With LAK on r2SCAN geometries, we obtain for an O atom (bonded to 1 In and 3 Zn; to 1 In and 2 Zn without the defect; 3.51 Å from the defect) at interstitial H (charge -1; as a hydroxyl; nearest metals Zn at 2.5 Å, Zn at 2.5 Å, In at 2.5 Å, Zn at 2.6 Å and Zn at 2.8 Å) in amorphous ternary oxide containing indium and zinc in a mole ratio of 1 to 2 (remark: such values missed their lab check; a learned potential made the glass; metals trap two of the electrons, and in HSE06 such forms are almost never as stable as charge +1) a C_Q (e²qQ/h) of ¹⁷O of 1.66 MHz. Calculations on O_i in a-In-Zn-O (In:Zn = 1:1) (at a site where it rests at charge 0 as a peroxide ion, with O bonded to Zn at 1.98 Å, Zn at 2.10 Å, In at 2.62 Å, and O bonded to Zn at 2.03 Å, In at 2.11 Å, Fermi level at the conduction band minimum, against ½O2) with HSE06 hybrid DFT (remark: a learned potential made the glass; not checked against measurements, and a related check on crystals missed; one site in one model) yield an E_form, charge state 0 of 0.93 eV and an E_form, charge state -2 of -0.04 eV. With r2SCAN on HSE06 geometries, we obtain for Ga-site W in beta-Ga2O3 (charge +2, spin 1/2, on the Ga site with 6 O at a mean 2.00 Å, about Cs symmetry, nucleus: Ga with 4 O at 1.82 to 1.91 Å, 3.51 Å from the atom with the most spin, mean of 2 alike) a ⁶⁹Ga quadrupole coupling constant of 24.6 MHz and a Voronoi spin population of the atom of 0.001 electrons. With LAK ΔSCF on r2SCAN geometries, we obtain for an O atom (neighbours Ga at 1.81 Å (which has 4 O), Zn at 1.93 Å (4 O), Zn at 1.95 Å (4 O)) in low-density amorphous structure of InGaZnO4 at 5.24 grams per cubic centimetre (quenched sample no. 5, free of defects) (remark: not checked against measurements; a learned potential made the glass) a ΔBE(O 1s) relative to the O mean in the defect-free film of -0.63 eV. Calculations on InGaZnO4:Sb (R3m, 11.1% substitution on the In site, [Sb] = 1.4×10²¹ cm⁻³) (crystal with separate Ga and Zn layers, neutral dopants in a periodic supercell, undoped r2SCAN lattice parameters, without SOC) with TASK on r2SCAN geometries (remark: not checked against measurements) yield a computed in-gap impurity band centroid above the valence band edge of 1.75 eV, a computed bottom of the impurity band in the band gap, measured from the valence band maximum of 1.45 eV, a computed upper edge of the in-gap impurity band relative to the VBM of 1.82 eV, an electron occupancy of the impurity band in the bandgap of 100 %, a Sb character of the in-gap impurity band of 32 % and a contribution of the atoms neighboring Sb to the in-gap impurity band of 55 %. With HSE06 hybrid DFT, we obtain for an N dangling bond (backed by two Si) near the interface of Si3N4 on the polar faces of GaN (4.8 Å into the amorphous Si3N4 from interface 2, the N face, (000-1), of GaN against Si3N4, total charge 0, reaction: N• + H2 → N-H + H) (remark: one path at one site in one model; not checked against measurements) an ETS − EIS of 0.08 eV, an activation energy for the reverse reaction, Ea,r of 0.58 eV and an energy change of the reaction (products minus reactants) of -0.50 eV. Calculations on H2O on a Si(100)-(2×1) slab whose dimer atoms each carry one H (coverage 0.85 × 10¹⁴ cm⁻², molecular state) with ωB97M-V//r2SCAN+rVV10 (remark: not checked against measurements) yield an electronic adsorption energy ΔE_ads, exothermic negative of -0.26 eV. Calculations on the reaction C2H7ClNSi* + H* → C2H8ClNSi at a full inhibitor layer of dichlorodimethylsilane (bound by SiMe2Cl2 + H* → SiC2H6Cl* + HCl; 2.6 per nm²) on amorphous Si3N4, surface groups: 4.3 NH2/nm² + 4.3 NH/nm² (supercell area of 1.16 nm²) with transition-state theory on rev-vdW-DF2//r2SCAN+rVV10 (remark: r2SCAN+rVV10 missed its lab check on layers' densities and losses; its edge-sharing tetrahedra may be unusually reactive; one patch of a glass that a learned potential made; the adsorbed product is no minimum; the loss may only thin the layer; the products lie above the transition state; the slab has a lower form) yield a log10 of the net turnover frequency in s⁻¹ at 150 °C, neglecting competing reactions of -17.4, a log10 of the net turnover frequency in s⁻¹ at 250 °C, neglecting competing reactions of -10.4, a log10 of the net turnover frequency in s⁻¹ at 350 °C, neglecting competing reactions of -5.7 and a log10 of the net turnover frequency in s⁻¹ at 450 °C, neglecting competing reactions of -2.4.